DFT results

We ran optB86b-vdW on a two-dimensional (2D) nanosheet of ordered CoI0.5Cl1.5 (remark: doubtful) and found that its electron work function is 6.13 eV.